{"formula": "HoMoO4F", "sg": "P21/c", "xc": "r2SCAN", "bulk modulus B [GPa]": 96}